With optB88-vdW//rev-vdW-DF2, we obtain for breakdown of CH$_{2}$OH already adsorbed on rhodium (211) into CH$_{2}$* and OH* (remark: not checked against measurements) a reaction energy relative to isolated adsorbed species, without coadsorbate interactions of -0.64 eV.
With GGA-PBEsol, we obtain for Ti-substituted Pca2₁ ZrO$_{2}$, 6.25% of cation sites (coherently strained (001) film, 0% biaxial, disorder represented by one Zr$_{30}$Ti$_{2}$O$_{64}$ quasirandom cell, single ferroelectric domain, 1-axis long, 3-axis parallel to the fluorite-referenced polarization) (remark: not checked against measurements) an effective piezoelectric coefficient d$_{33}$,f of a clamped film along the film normal of -5.72 pm/V.
Calculations on the (O$_\text{As}$–V$_\text{Ga}$) defect complex in cubic gallium arsenide (minimum-energy configuration at every charge state) with r²SCAN yield a lowest principal elastic dipole moment at charge 0 (positive sign: defect expands the lattice) of -18.5 eV, a median of the three elastic dipole tensor eigenvalues for the defect with charge 0 (positive when the crystal tends to expand) of -18.5 eV and a largest eigenvalue of the defect force-dipole tensor at charge 0 (positive when the defect expands the lattice) of -2.3 eV.
With GGA-PBEsol, we obtain for Si at the Σ11 (332)[1-10] symmetric tilt grain boundary in bcc Mo (one solute atom per 0.93 nm²) (remark: only its sign in r2SCAN was checked against measurements) a free-surface minus interface segregation energy per solute atom (Rice-Wang, negative = embrittling), with the most stable site on either fracture surface of -0.76 eV.
With rev-vdW-DF2, we obtain for the elementary step SiI$_{3}$N(C(CH$_{3}$)(NCH$_{3}$))(CH$_{3}$)* → SiI$_{3}$* + Me-amd* over Si-terminated RhSi(011) (structure type MnP, b < a < c setting) (Me-amd: N,N'-dimethylacetamidinate) (remark: this method missed its lab check; only an estimate, as no saddle converged; a reactant or product has no intact minimum; further bonds break past the saddle) an apparent activation energy relative to the gas-phase reactant of -0.95 eV.
With CCSD(T)//ωB97X-D3(BJ), we obtain for the gas-phase ion-pair formation e⁻ + SeMe(vinyl) → Se(vinyl)⁻ + CH3⁺ + e⁻ (remark: not checked against measurements) a thermochemical threshold at 0 K of 10.33 eV.
With rev-vdW-DF2, we obtain for a bilayer of WSSe (S-W-Se from the bottom) on MoSSe (Se-Mo-S from the bottom) in AbA CaC stacking (site order bottom to top, uppercase = anion, coherently strained layers) (remark: not checked against measurements; sensitive to the choice of valence shells) a relative energy with respect to AbA BcB stacking of -1.27 meV per unit cell and a vertical separation between the closest atomic planes of neighboring layers of 2.989 Å.
Calculations on Cl loss from SiCl$_{2}$N(CH$_{3}$)$_{2}$* to give SiClN(CH$_{3}$)$_{2}$* and Cl* on the Si-terminated (10-11) facet of hexagonal-phase MoSi$_{2}$ with r2SCAN+rVV10//rev-vdW-DF2 (remark: the same calculation in rev-vdW-DF2 missed its lab check) yield an intrinsic activation energy of the surface step, from the adsorbed reactant of 0.40 eV.